At the r²SCAN+rVV10 level, trigonal Ni2In3 (10-10) on orthorhombic BeSiN2 (010) (remark: this method failed a lab check: work of separation) shows a work of separation of 1.53 J/m².